GAM gives the (101) Zr₃Mn₂Zn surface (P4/mmm, #123) (12.1 Å thin film) a density of states within about 0.2 eV of the Fermi energy of 1.161 states/eV per atom, a spin polarization near EF of -20.41 % and a highest spin moment of any atom of 3.937 μ_B. r2SCAN predicts that Li at the Cu position in Cu₆MnO₈ (I4/mmm, #139) (1 in every 12 substituted) has a substitutional energy of -2.3 eV. r2SCAN+D3(BJ) gives a free-standing 2D crystal of InGaSSe (Cm, #8) (3 layers thick) a cleavage energy Ecl of 0.4 J m-2. HSE06 gives the (110) BaInP surface (P4/nmm, #129) (9.6 Å thin film) (remark: doubtful: it includes the strain energy of another functional's geometry) a γ_surf of 0.3 J m-2. r2SCAN predicts that the (110) TiWN surface (I4₁md, #109) (8.9 Å thin film) has a density of states within about 0.2 eV of the Fermi energy of 0.710 states/eV per atom. BEEF-vdW gives WNiSi (Pnma, #62) (remark: doubtful: it includes the strain energy of another functional's geometry) a formation energy from the elements of -0.3 eV/atom. DD-r2SCANH predicts that a neutral Sb vacancy (2-fold site) in CsRbSb₂S₄ (C2, #5) (supercell size: 32 atoms) has a calculated width of the largest electronic gap close to EF of 1.820 eV, a total magnetization of the cell of 1 μ_B and a highest spin moment of any atom of 0.110 μ_B. r2SCAN predicts that PtAgCu₂ (I4/mmm, #139) has a formation energy from the elements of -0.1 eV/atom. HSE06 gives the (101̄0) Mg₆La₂Ge₃ surface (P6̄2m, #189) (21.3 Å thin film) (remark: doubtful: it includes the strain energy of another functional's geometry) a γ_surf of 1.0 J m-2. BLYP predicts that neutral Sc on the In site (site 2 of 2) in Sc₅In₂AlN₈ (P2/m, #10) (relative to the pure elements, supercell of 32 atoms) (remark: doubtful: it includes the strain energy of another functional's geometry) has an E_f of -5.4 eV. r2SCAN+SOC gives the (001) LaAgCu surface (C2/m, #12) (11.5 Å thin film) a density of states within about 0.2 eV of the Fermi energy of 0.638 states/eV per atom. MACE-MPA-0 (machine-learned potential) gives Cd2In2O5 (R3m) (remark: without LO-TO splitting) an ω_max(Γ) of 545 cm^-1. HSE06 gives the (110) surface of Sc5Pt4Ga (P4/mmm) (9.3 Å film) a workfunction of 3.8 eV. optB88-vdW predicts that the (110) MgPtPdAl surface (F4̄3m, #216) (17.4 Å thin film) (remark: doubtful: it includes the strain energy of another functional's geometry) has a γ_surf of 1.3 J m-2. r2SCAN gives the (001) surface of CoCu2 (I4/mmm) (22.0 Å film) a density of states within about 0.2 eV of the Fermi energy of 0.654 states/eV per atom, a spin polarization near EF of -57.58 % and a highest spin moment of any atom of 1.859 μ_B. OFR2 gives neutral Cu on the Cr site in CuZnCr₄S₈ (I4̄m2, #119) (supercell size: 28 atoms) a density of states within about 0.4 eV of the Fermi energy of 0.379 states/eV per atom, a spin polarization near EF of 59.64 %, a total magnetization of the cell of 17.18 μ_B and a highest spin moment of any atom of 2.814 μ_B. HSE06 gives Au₂Ag₂SnBi (I4mm, #107) a density of states within about 0.4 eV of the Fermi energy of 0.291 states/eV per atom. SCAN predicts that MgAcReO₆ (P312, #149) has a calculated width of the largest electronic gap close to EF of 2.272 eV and a calculated E_LUMO − E_HOMO of 2.272 eV. HSE06 predicts that the (100) La₄CoTe₂ surface (I4/mmm, #139) (4.8 Å thin film) has a workfunction of 2.8 eV. HISS+SOC gives a neutral Cd-on-Te antisite (next to 6 Pb) in Pb5CdSe3Te3 (P1) (24-atom cell) a calculated width of the largest electronic gap close to EF of 0.419 eV and a calculated E_LUMO − E_HOMO of 0.000 eV. PET-OMat-S (machine-learned potential) gives Ti₄Cu₃Ag₃ (Amm2, #38) (remark: not the ground state; doubtful: the cell and its end members may not have kept one structure) a ΔE_mix vs. I4/mmm Ti₂Cu₃ and I4/mmm Ti₂Ag₃ of 48.45 meV per atom. LDA gives the (001) Zr₂NiCu surface (P2₁/m, #11) (17.8 Å thin film) a workfunction of 3.4 eV. HSE06 gives the (0001) YAgSSe surface (R3̄m, #166) (10.9 Å thin film) a CBM depth below vacuum of 4.2 eV. PET-OMat-S (machine-learned potential) predicts that the (001) W₄Mo₄Cr surface (Fmmm, #69) (13.2 Å thin film) has a γ_surf of 2.9 J m-2. MACE-MPA-0+D3(BJ) (machine-learned potential) predicts that Ag2CdSiTe4 (I-42m) has a modulus of rigidity (Hill average) of 10.56 GPa, an isotropic Young's modulus in the Voigt–Reuss–Hill (VRH) scheme of 29.34 GPa, a second-order elastic constant C11 of 52.53 GPa, a second-order elastic constant C12 of 40.41 GPa, a second-order elastic constant C13 of 39.34 GPa and a second-order elastic constant C33 of 51.26 GPa. HSE06 gives ScCuAlIn (Pmmm, #47) a density of states within about 0.4 eV of the Fermi energy of 0.446 states/eV per atom. r2SCAN gives the (112̄0) face of iridium trioxide (IrO₃) (R3̄c, #167) (12.0 Å thin film) a density of states within about 0.2 eV of the Fermi energy of 0.492 states/eV per atom. r2SCAN+D3(BJ)-ATM predicts that Zn at the Ga position in Au₉Ga₂Bi (P6/mmm, #191) (1 in every 6 substituted) has a density of states within about 0.4 eV of the Fermi energy of 0.278 states/eV per atom. optB86b-vdW predicts that S at the B position in Mn₂FeB₂ (P4/mbm, #127) (25% S-doped) has a density of states within about 0.4 eV of the Fermi energy of 0.785 states/eV per atom, a spin polarization near EF of 7.26 %, a total magnetization of the cell of 12.78 μ_B and a highest spin moment of any atom of 2.496 μ_B. r2SCAN gives TaTi₂Si₃ (P2/m, #10) a density of states within about 0.2 eV of the Fermi energy of 0.545 states/eV per atom. HSE06 predicts that the (100) HgTl₄S₂ surface (P1̄, #2) (15.5 Å thin film) has an E_vac − E_VBM of 4.6 eV. r2SCAN gives Sb at the As position in Ta₄InC₂As (P6̄m2, #187) (1 in every 4 substituted) a substitutional energy of 1.9 eV.